Simulation summary

monoclinic CuZr₂N₂Se₂ (space group P2/m) by GGA-PBEsol → formation energy per atom -1.20 eV atom⁻¹
orthorhombic Ca₃InP₃ (space group Pnma) by r²SCAN → volume 24.1 Å^3/atom